Simulation summary

* Al3 Co1 (space group P63/mmc), neutral Vac(Co) defect, 32-atom host supercell: r²SCAN electronic DOS in a window of about ±0.4 eV centered on the Fermi energy 0.241 states/eV per atom
* Cu3 Pd4 Sn2 (100) (space group C2/m), 8.0 Å thick: r2SCAN+SOC WF 4.46 eV
* Al1 Bi1 La6 (space group P4/mmm), neutral Vac(La) defect (next to 2 Al, 2 Bi and 8 La), 32-atom host supercell: HSE06 electronic DOS in a window of about ±0.4 eV centered on the Fermi energy 1.003 states/eV per atom
* Cs2 Pd1 Sb2 (space group C2/c), Ir(Pd) defect, 1 in every 6 substituted: r2SCAN+D3(BJ)-ATM substitutional energy 1.62 eV
* Mo3 Nb2 Ta1 (space group Amm2): GGA-PBEsol lowest zone-center optical phonon frequency (negative if imaginary) 125.9 cm-1
* D022 VAl3 (space group I4/mmm), Zn(Al) defect (site 2 of 2), 1 in every 27 substituted: r²SCAN lattice parameter a 3.735 angstrom, unit-cell parameter c 8.263 angstrom, avg. dopant–NN distance (12 neighbors) 2.727 angstrom, change in average atomic volume -0.211 %
* La1 Sc1 Zn2 (space group P4/mmm), Ca(La) defect, 1 in every 8 substituted: r2SCAN+D3(BJ)-ATM substitutional energy 0.14 eV
* Zr2Co2Au (space group P4/mbm), (100) surface, 10.3 Å film: GGA-PBEsol surface energy 2.17 J m-2